Task: estimate the rev-vdW-DF2//r2SCAN+rVV10 result for tricarbonyl(trimethylenemethane)ruthenium adsorbed on a full inhibitor layer of benzoic acid (bound by PhCOOH → C7H5O2* + ½ H2; 5.6 per nm²), less one molecule per cell, on TiN(100) (clean surface) (slab cell with a surface area of 1.78 nm²) (remark: not checked against measurements).
Answer: E_ads of the molecule (negative = bound) -0.33 eV

Q: What does r2SCAN+rVV10 give for tricarbonyl(1,3-cyclohexadiene)ruthenium adsorbed on a full inhibitor layer of acetic acid (bound by AcOH → C2H3O2* + ½ H2; 6.7 per nm²) on clean Cu(111) surface (slab cell with a surface area of 1.48 nm²) (remark: not checked against measurements)?
A: The E_ads of the molecule (negative = bound) is -0.41 eV.

Q: What does rev-vdW-DF2//r2SCAN+rVV10 give for tetrakis(dimethylamido)hafnium adsorbed on a full inhibitor layer of benzoic acid (bound by PhCOOH + NH2* → C7H5O2* + NH3; 4.3 per nm²) on amorphous Si₃N₄ with 4.3×10¹⁴ cm⁻² NH₂ and 4.3×10¹⁴ cm⁻² NH (slab cell with a surface area of 1.16 nm²) (remark: not checked against measurements; one patch of a glass that a learned potential made; the slab has a lower form)?
A: The E_ads of the molecule (negative = bound) is -0.67 eV.

Q: What does rev-vdW-DF2//r2SCAN+rVV10 give for (cyclopentadienyl)indium adsorbed on amorphous HfO₂ surface with an OH density of 6.7 nm⁻² (slab cell with a surface area of 1.19 nm²) (remark: not checked against measurements; one patch of a glass that a learned potential made)?
A: The E_ads of the molecule (negative = bound) is -0.71 eV.

Task: estimate the rev-vdW-DF2//r2SCAN+rVV10 result for (cyclopentadienyl)tris(dimethylamido)hafnium adsorbed on Si(100)-(2×1), with one OH and one H on each dimer, and every OH on the same side of the row (1.18 nm² cell) (remark: not checked against measurements).
Answer: E_ads of the molecule (negative = bound) -0.88 eV

Task: estimate the optB88-vdW//r2SCAN+rVV10 result for HfCl4 adsorbed on a full inhibitor layer of benzenethiol (bound by PhSH → C6H5S* + ½ H2; 1.9 per nm²) on clean Ru(0001) surface (slab cell with a surface area of 1.57 nm²) (remark: not checked against measurements).
Answer: E_ads of the molecule (negative = bound) -0.90 eV

Task: estimate the optB88-vdW//r2SCAN+rVV10 result for bis(ethylcyclopentadienyl)ruthenium adsorbed on a full inhibitor layer of (3-aminopropyl)triethoxysilane (bound by APTES + H* → SiC7H18NO2* + C2H6O; 0.7 per nm²) on methylated amorphous SiO2 (a model of SiOCH), with 2.8 Si-CH3 and 1.4 OH per nm² (1.45 nm² cell) (remark: not checked against measurements; one patch of a glass that a learned potential made; the slab may have a lower form).
Answer: E_ads of the molecule (negative = bound) -1.13 eV

Q: What does ωB97M-V//r2SCAN+rVV10 give for HfCl4 adsorbed on a full inhibitor layer of aniline (bound by aniline → C6H6N* + H*; 2.7 per nm²), less one molecule per cell, on amorphous Al₂O₃ with no terminating surface groups (slab cell with a surface area of 1.11 nm²) (remark: not checked against measurements; one patch of a glass that a learned potential made)?
A: The E_ads of the molecule (negative = bound) is -2.04 eV.

Q: What does r2SCAN+rVV10 give for MoCl5 adsorbed on a full inhibitor layer of aniline (bound by aniline → C6H6N* + ½ H2; 3.9 per nm²), less one molecule per cell, on (2×1)-O/Mo(110) with 1/2 ML of O at 3-fold sites (slab cell with a surface area of 1.82 nm²) (remark: not checked against measurements; the adsorbed precursor is ionized, so this holds only at about one per cell)?
A: The E_ads of the molecule (negative = bound) is -1.36 eV.

Q: What does r2SCAN+rVV10 give for HfCl4 adsorbed on a full inhibitor layer of (dimethylamino)trimethylsilane (bound by SiMe3(NMe2) + H* → SiC3H9* + C2H7N; 2.8 per nm²), less one molecule per cell, on hydroxylated wurtzite ZnO(0001), with 5.6 bridging OH per nm² (1.44 nm² cell) (remark: not checked against measurements; includes a rearrangement of the surface; the polar slab has an unscreened field)?
A: The E_ads of the molecule (negative = bound) is -3.58 eV.

Task: estimate the optB88-vdW//r2SCAN+rVV10 result for MoO2Cl2 adsorbed on a full inhibitor layer of butanethiol (bound by BuSH + OH* → C4H9S* + H2O; 5.7 per nm²) on model of the native oxide film on cobalt, wurtzite CoO(0001) with bridging OH at a surface density of 5.7 nm⁻² (slab cell with a surface area of 1.40 nm²) (remark: not checked against measurements; this method nearly closes the oxide's gap).
Answer: E_ads of the molecule (negative = bound) -0.45 eV

Task: estimate the r2SCAN+rVV10 result for tetraisopropoxohafnium adsorbed on clean Pt(111) surface (slab cell with a surface area of 1.67 nm²) (remark: its electronic state is in doubt).
Answer: E_ads of the molecule (negative = bound) -3.03 eV